Task: estimate the transition-state theory on r2SCAN+rVV10 result for MoO2Cl2 adsorbed on a full inhibitor layer of pivalic acid (bound by tBuCOOH + OH* → C5H9O2* + H2O; 2.8 per nm²), less one molecule per cell, on amorphous SiO$_{2}$ with 4.1 OH per 100 Å² of surface (1.45 nm² periodic slab model) (remark: not checked against measurements; one patch of a glass that a learned potential made; the slab has a lower form; with estimated vibrations).
Answer: log10 of the rate constant for non-dissociative desorption in s⁻¹ at 250 °C 11.8

Q: What does transition-state theory on optB88-vdW//r2SCAN+rVV10 give for HfCl4 adsorbed on a full inhibitor layer of ethanethiol (bound by EtSH → C2H5S* + ½ H2; 6.1 per nm²) on bare Cu(111) (1.48 nm² cell) (remark: not checked against measurements; with estimated vibrations)?
A: The log10 of the rate constant for non-dissociative desorption in s⁻¹ at 150 °C is 12.9.

Task: estimate the transition-state theory on rev-vdW-DF2//r2SCAN+rVV10 result for aniline adsorbed on Si(100)-2×1:H, with a single H on every dimer atom (1.18 nm² periodic slab model) (remark: not checked against measurements).
Answer: log10 of the rate constant for non-dissociative desorption in s⁻¹ at 150 °C 12.9

Task: estimate the transition-state theory on rev-vdW-DF2//r2SCAN+rVV10 result for tetraisopropoxohafnium adsorbed on a full inhibitor layer of (dimethylamino)trimethylsilane (bound by SiMe3(NMe2) → SiC5H14N* + ½ H2; 2.0 per nm²) on bare W(110) (1.48 nm² cell) (remark: not checked against measurements; with estimated vibrations).
Answer: log10 of the rate constant for non-dissociative desorption in s⁻¹ at 150 °C 12.6

Q: What does transition-state theory on optB88-vdW//r2SCAN+rVV10 give for (cyclopentadienyl)tris(dimethylamido)hafnium adsorbed on a full inhibitor layer of 1,3-dimethylimidazol-2-ylidene (bound by IMe → C5H7N2* + ½ H2; 3.8 per nm²) on bare Ru(0001) (1.57 nm² cell) (remark: not checked against measurements; with estimated vibrations)?
A: The log10 of the rate constant for non-dissociative desorption in s⁻¹ at 150 °C is 10.2, the log10 of the rate constant for non-dissociative desorption in s⁻¹ at 250 °C is 11.9 and the log10 of the rate constant for non-dissociative desorption in s⁻¹ at 350 °C is 13.1.

Task: estimate the transition-state theory on HSE06-D3(BJ)//r2SCAN+rVV10 result for HfCl4 adsorbed on a full inhibitor layer of aniline (bound by aniline + OH* → C6H6N* + H2O; 4.5 per nm²) on amorphous Al$_{2}$O$_{3}$ with 7.2 OH per 100 Å² of surface (1.11 nm² periodic slab model) (remark: not checked against measurements; one patch of a glass that a learned potential made; the slab has a lower form; with estimated vibrations).
Answer: log10 of the rate constant for non-dissociative desorption in s⁻¹ at 150 °C 12.5

Task: estimate the transition-state theory on ωB97M-V//r2SCAN+rVV10 result for tricarbonyl(trimethylenemethane)ruthenium adsorbed on a full inhibitor layer of benzenethiol (bound by PhSH + NH2* → C6H5S* + NH3; 3.4 per nm²) on amorphous Si$_{3}$N$_{4}$ with 4.3×10¹⁴ cm⁻² NH$_{2}$ and 4.3×10¹⁴ cm⁻² NH (1.16 nm² periodic slab model) (remark: not checked against measurements; one patch of a glass that a learned potential made; the slab has a lower form; with estimated vibrations).
Answer: log10 of the rate constant for non-dissociative desorption in s⁻¹ at 150 °C 11.9 and log10 of the rate constant for non-dissociative desorption in s⁻¹ at 250 °C 13.0

Task: estimate the transition-state theory on r2SCAN+rVV10 result for tetrakis(dimethylamido)hafnium adsorbed on a full inhibitor layer of acetylacetone (enol) (bound by Hacac + OH* → C5H7O2* + H2O; 3.3 per nm²) on amorphous HfO$_{2}$ with 6.7 OH per 100 Å² of surface (1.19 nm² periodic slab model) (remark: not checked against measurements; one patch of a glass that a learned potential made; with estimated vibrations).
Answer: log10 of the rate constant for non-dissociative desorption in s⁻¹ at 150 °C 11.6